r²SCAN on HSE06 geometries predicts that the complex formed by a missing O atom and Nb on the Zr site in monoclinic ZrO2 (charge -2, spin 1/2, on the O site with 4 Zr at a mean 2.21 Å, about C1 symmetry, nucleus: Zr with 6 O at 2.02 to 2.35 Å, 3.13 Å from the atom with the most spin) has a local spin population from Voronoi analysis of -0.036 electrons.

LDA on r²SCAN+rVV10 geometries predicts that a free-standing (010) slab of polar orthorhombic (Pca21) Hf0.5Zr0.5O2 with 6 cation layers (polar axis c, Hf and Zr in alternate planes, 2×1 cell, bare, doped with 1 La for Hf and 1 interstitial H per 53 Å² cell, dopants in the second cation layer) (remark: the same calculation in r2SCAN+rVV10 missed its lab check; the doped film is only metastable with the dopants in the middle; includes a lasting rearrangement of the host with the dopants in the middle) has a dopant segregation energy (mid-film reference, negative when segregation is favored) of -0.462 eV per La.

HSE06 on r²SCAN+rVV10 geometries gives 6L WS2 with layer sequence AbA–BcB–AbA–CaC–BcB–CaC (bottom to top) (stacking written from the bottom layer up, anion sites capitalized) (remark: not checked against measurements) a valence band edge E_v at the zone centre relative to the vacuum above the top surface of -5.462 eV, a projected weight of the highest-energy valence band state on layer 1 from the bottom of 8 %, a projected weight of the highest-energy valence band state on layer 2 from the bottom of 35 %, a projected weight of the highest-energy valence band state on layer 3 from the bottom of 35 %, a projected weight of the highest-energy valence band state on layer 4 from the bottom of 17 % and a projected weight of the highest-energy valence band state on layer 5 from the bottom of 4 %.

RPBE gives a single W adatom on Cu(100) with a quarter monolayer of I (remark: the same calculation in r2SCAN+rVV10 missed its lab check on metal adatoms; a lower site may have been missed; the added element's arrangement is assumed) an E_ad, free-atom reference (negative for exothermic adsorption) of -3.730 eV.

PBEsol on HSE06 geometries predicts that the complex formed by Nb on the Hf site and N on the O site in m-HfO2 (charge -1, spin 1/2, on the O site with 4 Hf at a mean 2.20 Å, about C1 symmetry, nucleus: Nb with 6 O at 2.05 to 2.26 Å and 1 N at 2.12 Å, part of the defect and with the most spin) (remark: transition-metal guests' couplings missed their lab check; much of the isotropic part may be the PAW potential's error; the PAW potential put a test molecule's isotropic part far off; the orbital term is left out, and may be large) has a ⁹³Nb isotropic hyperfine coupling constant of -142 MHz.

DFT-PBEsol predicts that an NbOI2-type monolayer of NbOF2 (relaxed from a polar start) (remark: not checked against measurements; another form is lower than the polar one) has a lattice constant along the metal-oxygen chain axis of 3.845 Å, a lattice constant along the halogen-bridged axis of 5.911 Å, a geometric thickness (between the outermost planes of atomic centers) of 3.14 Å, a metal dimerization Δ = d_long − d_short of the M–M distances across the halogen bridges of 0.530 Å, an in-plane 2D polarization of 123 pC/m and an effective charge per metal atom averaged over the polar displacement of 10.3 e.

r²SCAN-D4//ωB97X-D3(BJ) predicts that the pre-reactive complex for gas-phase ligand exchange between InH2F and AlH3 to form InH3 and AlH2F (total electron spin 0) (remark: not checked against measurements) has a 298 K enthalpy referenced to the isolated reactants of -101.9 kJ/mol.

r²SCAN molecular dynamics gives one impact of a neutral 50 eV Ar atom on Mo(110) without adsorbates (normal incidence, impact parameters 0.87 Å to top-layer Mo and 0.84 Å to Mo at depth 2.1 Å, slab at 0 K, depth measured from the topmost host atom, positive inward) (remark: one trajectory, not a mean) a shortest projectile–atom distance in the 24.2 fs snapshot of 1.49 Å, a shortest projectile–atom distance in the 30.9 fs snapshot of 1.75 Å, a shortest projectile–atom distance in the 55.4 fs snapshot of 2.44 Å, a shortest projectile–atom distance in the 66.4 fs snapshot of 3.02 Å, a shortest projectile–atom distance in the 77 fs snapshot of 3.56 Å and a shortest projectile–atom distance in the 98 fs snapshot of 4.59 Å.

DD-r²SCAN gives As on Si's site next to interstitial Si in diamond cubic Si (space group Fd-3m) (net spin 0 μB at charge +3 and 1 μB at charge +2) (remark: one charge is never the lowest (negative U); the pair isn't bound at some charges; such values missed their lab check) a vertical emission energy for radiative capture of an electron by the defect in charge state +3 of 0.72 eV and a vertical optical transition energy for hole ionization at q = +3 of 0.42 eV.

HSE06-D3//r²SCAN+rVV10 gives ZrCp(NMe2)3 adsorbed on α-cristobalite SiO2(101) with 4.9 F per nm² (coverage 0.61 per nm², intact) (remark: not checked against measurements; at best metastable, as a reacted form is lower in r2SCAN+rVV10) a binding energy to the surface (negative if bound) of -0.68 eV.

PBE0-D3(BJ)//ωB97X-D3(BJ) predicts that the gas-phase ion-pair formation e⁻ + V(NMe2)2 → V(NMe2)⁻ + NMe2⁺ (rearranged) + e⁻ (remark: not checked against measurements) has a thermodynamic energy threshold E_thr at 0 K of 8.52 eV.

TASK on r²SCAN geometries gives vanadium-doped SiGe (F-43m) with a dopant concentration of 7.3×10²⁰ atoms/cm³ (3.12% of the germanium replaced) (atomically ordered alloy, neutral dopants on a regular lattice, r2SCAN cell of the dopant-free crystal, SOC off) (remark: not checked against measurements) a number of delocalised holes introduced per dopant of 1.

harmonic transition-state theory on RPBE//rev-vdW-DF2 gives the reaction Ta(N(CH3)2)5(NH)* + H* → Ta(N(CH3)2)4(NH)* + HN(CH3)2* on N-terminated ε-TaN(10-11) a log10 of the site-normalized forward rate constant in s⁻¹ at unit coverages, 200 °C of -3.9, a log10 of the site-normalized forward rate constant in s⁻¹ at unit coverages, 300 °C of -0.8, a log10 of the site-normalized forward rate constant in s⁻¹ at unit coverages, 400 °C of 1.4 and a log10(k_rev/s⁻¹) at 300 °C, per site at unit coverages of -23.2.

RPBE on rescaled rev-vdW-DF2 geometries predicts that inward oxygen diffusion at ScSi(010) (Sc-terminated) (c shortest, b longest, most weakly held atom of an adsorbed O layer, 10.3 atoms per nm² (6 per cell), remainder left on the surface, surface minimum to subsurface minimum (≤ 2.15 Å), both lowest-energy sites) (remark: not checked against measurements; metastable, as a structure with a displaced host atom lies lower; a lower minimum on the outer side makes the barrier from there higher; the saddle leads to a state with another adatom moved; not the effective barrier, as the route passes a lower minimum that would trap the atom) has a saddle-point energy relative to the initial site, ZPE not included of 0.82 eV.

hybrid DFT (HSE06) predicts that a single In vacancy near where Al2O3 meets the As-terminated (001) face of In0.5Ga0.5As (depth 5.4 Å in In0.5Ga0.5As from interface 2, the lower (001) In0.5Ga0.5As face, As-terminated, in contact with Al2O3, bonded to 4 As) (remark: one site in one model; one charge is only metastable; this method missed its lab check) has an optical (vertical) defect level for charge -2 → -3, referenced to the valence band edge of In0.5Ga0.5As of 1.15 eV, an E(q = -3, geometry of q = -2) − E(q = -3, relaxed geometry) of 0.41 eV, an optical (vertical) defect level for charge -3 → -2, referenced to the valence band edge of In0.5Ga0.5As of 0.46 eV, an E(q = -2, geometry of q = -3) − E(q = -2, relaxed geometry) of 0.27 eV and a mass-weighted displacement ΔQ between charge states -2 and -3 of 5.6 amu^½ Å.

DLPNO-CCSD(T)/CBS//B3LYP-D4 plus ωB97M-V/SMD solvation gives the transformation of H2O2 plus TiF3(NH2) into NH3 plus TiF3(OOH) under aqueous conditions (undissociated solutes at 1 mol L⁻¹ in pure water, no explicit solvent molecules) (remark: checked against only a few measurements) a Gibbs free energy change for the reaction at 25 °C of -53.4 kJ/mol.